Calculated properties

DFT (PBEsol) gives the point defect Ta_Co in L21 TiCo₂Al (25% Ta) a mean density of states in a window of roughly ±0.4 eV centred on E_F of 0.931 states/eV per atom, a net μ_spin per cell of 0.000 μ_B and a maximum spin magnetic moment on a single atom of 0.000 μ_B.
r2SCAN+rVV10 gives the point defect Li_Pd in tetragonal Ag1 Mg1 Pd2 [P4/mmm, #123] (1 in 16) (remark: doubtful: the average over energy may be far from the value at the Fermi level itself, and can even change the other way) a mean density of states in a window of roughly ±0.4 eV centred on E_F of 0.284 states/eV per atom.
mBEEF gives the point defect Mo_V (site 3 of 3) in trigonal C2 Hf1 In2 V3 [P3m1, #156] (1 in 12) a mean density of states in a window of roughly ±0.4 eV centred on E_F of 0.624 states/eV per atom.
DFT (PBEsol) gives the neutral point defect Va_Zr (site 1 of 2) in rhombohedral C5 V2 Zr3 [R3̄m, #166] (40-atom cell) a mean density of states in a window of roughly ±0.4 eV centred on E_F of 0.399 states/eV per atom.
r2SCAN meta-GGA gives Re at the Sn position in Cu2SnTe3 [Cm] (1 of 5 replaced) a mean density of states in a window of roughly ±0.4 eV centred on E_F of 0.202 states/eV per atom.
r2SCAN+SOC gives the point defect Li_Al (site 1 of 2) in D022 TaAl₃ (1 in 27) a mean density of states in a window of roughly ±0.4 eV centred on E_F of 0.225 states/eV per atom.
HSE06+D3(BJ) predicts that the neutral point defect v_Se in trigonal ordered NbS₀.₅Se₀.₅Te [P3m1, #156] (24-atom cell) (remark: doubtful: the cells may differ in a second way, such as a distortion that only some of them made, so their differences needn't come from the stated change) has a mean density of states in a window of roughly ±0.4 eV centred on E_F of 0.374 states/eV per atom.
DFT (PBEsol) gives the neutral point defect v_S (site 2 of 2) in rhombohedral Cr1 Ge1 Mn2 S6 [R3, #146] (30-atom cell) a mean density of states in a window of roughly ±0.4 eV centred on E_F of 0.619 states/eV per atom, a spin polarisation of the electronic states near the Fermi level of -38.92 %, a net μ_spin per cell of 21.22 μ_B and a maximum spin magnetic moment on a single atom of 3.027 μ_B.
DFT (PBEsol) gives the point defect Ga_Si in tetragonal Ni2 Si2 Tb1 [I4/mmm, #139] (1 in 10) a mean density of states in a window of roughly ±0.4 eV centred on E_F of 1.778 states/eV per atom, a spin polarisation of the electronic states near the Fermi level of -64.30 %, a net μ_spin per cell of 30.5 μ_B and a maximum spin magnetic moment on a single atom of 5.970 μ_B.
DFT-LDA predicts that ZrNbSe2Te2 [P2/m] has a mean density of states in a window of roughly ±0.4 eV centred on E_F of 0.559 states/eV per atom.
HSE06 hybrid DFT gives Mo substituting for Sc in Sc2SbTe [R-3m] (1 in 14) a mean density of states in a window of roughly ±0.4 eV centred on E_F of 0.359 states/eV per atom.
DFT (PBEsol) predicts that cubic Al1 Cr1 Fe1 W1 [F4̄3m, #216] has a mean density of states in a window of roughly ±0.4 eV centred on E_F of 0.958 states/eV per atom, a spin polarisation of the electronic states near the Fermi level of -42.08 % and a maximum spin magnetic moment on a single atom of 0.639 μ_B.
HSE06 hybrid DFT predicts that Sc6OsTe2 [P-62m] has a mean density of states in a window of roughly ±0.4 eV centred on E_F of 0.675 states/eV per atom.
HISS gives the neutral point defect Fᵢ in trigonal Sn1 Te1 [P3̄m1, #164] (36-atom cell) a mean density of states in a window of roughly ±0.4 eV centred on E_F of 0.131 states/eV per atom.
HSE06 hybrid DFT predicts that the point defect Si_Al in tetragonal Al1 Ca2 O4 [I4/mmm, #139] (1 in 5) has a mean density of states in a window of roughly ±0.4 eV centred on E_F of 0.522 states/eV per atom.
DFT (PBEsol) predicts that rhombohedral Cr1 Se8 Sn4 [R3̄m, #166] has a mean density of states in a window of roughly ±0.4 eV centred on E_F of 0.278 states/eV per atom, a spin polarisation of the electronic states near the Fermi level of 5.74 % and a maximum spin magnetic moment on a single atom of 2.716 μ_B.